Within r²SCAN, AgAl₅H₂O₁₀Pd₂ in P2/m (remark: the magnetic order is undecided) is found to have a net magnetic moment μ of 0.02 Bohr magnetons per atom.
Within r²SCAN, C₆NaS₂Sr₂ in P3m1 is found to have a net magnetic moment μ of 0.00 Bohr magnetons per atom.
Within r²SCAN, Zr4TiSnO12 in P21 is found to have a net magnetic moment μ of 0.00 Bohr magnetons per atom.
Zn2GeSiN4 in I-4 was studied in r²SCAN, where its net magnetic moment μ equals 0.00 Bohr magnetons per atom.